ordered Ga<sub>0.25</sub>Al<sub>0.75</sub>Sb in Cc, Ti at the Al position (site 1 of 3), 1 in every 12 substituted
functional: r2SCAN+D3(BJ)-ATM
net spin moment of the cell: 1 μB
largest spin moment on one atom: 0.945 μB

HgCd<sub>2</sub>S<sub>3</sub> in Cmc2<sub>1</sub>, (100) face, d<sub>slab</sub> = 18.6 Å
functional: HSE06
mean distance to the nearest neighbour: 2.520 Å
distance between the film's outermost nuclei: 17.05 Å
shortest distance between two atoms: 2.461 Å

Ir<sub>3</sub>ScB<sub>2</sub> in P6/mmm, Mg at the Sc position, 25% Mg-doped
functional: LDA+SOC
remark: doubtful: the cells may differ in a second way, such as a distortion that only some of them made, so their differences needn't come from the stated change
density of states within about 0.4 eV of the Fermi level: 0.351 states/eV per atom

Fe<sub>4</sub>ZrHf<sub>2</sub>Ge<sub>4</sub> in C2/m, neutral Zr-on-Hf antisite, periodic cell with 33 atoms
functional: r²SCAN
net spin moment of the cell: 25.98 μB
largest spin moment on one atom: 2.629 μB

In<sub>2</sub>Cu<sub>2</sub>AgNi in P3m1, Cd at the Ag position, 1 in every 6 substituted
functional: r²SCAN
substitution energy: -0.07 eV

Bi2Ti2O7 in C2/m, (110) surface, 5.6 Å film
functional: HSE06
theoretical smallest direct gap: 3.882 eV
observed: bulk Bi2Ti2O7 (Fd-3m): band gap = 3.0 eV

ZnLaSi in I-4m2, neutral native La interstitial, periodic cell with 30 atoms
functional: SOGGA
density of states within about 0.4 eV of the Fermi level: 0.464 states/eV per atom

AlGaIrCa in R3m
functional: HSE06
density of states within about 0.4 eV of the Fermi level: 0.318 states/eV per atom